Calculated properties

When MgSiSb2 [I-42d] is calculated with r2SCAN+rVV10, the V/N is 29.9 Å3/atom.
When F2 Hf8 O15 [C2/c, no. 15] is calculated with r2SCAN meta-GGA, the V/N is 11.5 Å3/atom.